Calculated properties

With harmonic transition-state theory on r2SCAN+rVV10//rev-vdW-DF2, we obtain for the reaction CH3CH(CH3)OH* → CH3C(CH3)OH* + H* on Ru(0001) precovered with 5.9 Cl per nm² (1.02 nm² cell) (remark: the same calculation in rev-vdW-DF2 missed its lab check on clean surfaces' barriers; the barrier may be too high, as the path starts above the reactants' lowest state; the barrier may be too low, as DFT didn't follow the whole path; may be too fast, as any rise to the separated fragments isn't counted) a log10 of the forward rate constant in s⁻¹ (200 °C) of -1.4, a log10 of the forward rate constant in s⁻¹ (300 °C) of 1.3, a log10 of the forward rate constant in s⁻¹ (400 °C) of 3.1 and a log10 of the reaction probability per collision from the gas (300 °C, if the layer doesn't block it) of -5.8. With harmonic transition-state theory on rev-vdW-DF2, we obtain for the dissociation of adsorbed (CH3)2NNH2 into adsorbed CH3N(CH2)NH2 and H on O-precovered Mo(110) (10.7 O atoms per nm²) (supercell area of 1.12 nm²) (remark: this method missed its lab check on clean surfaces' barriers; the layer rearranges into a higher form than its reference, and a lower one may exist; the layer has a lower arrangement that the search missed; the barrier may be too high, as the path starts above the reactants' lowest state; may be too fast, as any rise to the separated fragments isn't counted) a log10 of the forward rate constant in s⁻¹ (200 °C) of -2.7, a log10 of the forward rate constant in s⁻¹ (300 °C) of 0.0 and a log10 of the forward rate constant in s⁻¹ (400 °C) of 1.9.